Simulation summary

formula; space group; method; volume [Å^3/atom]
TiCeGe; P4/nmm; GGA-PBEsol; 20.6